Crystal; Symmetry; Functional; Formation energy per atom [eV/atom]
ScGaN2; P3m1; r2SCAN; -1.4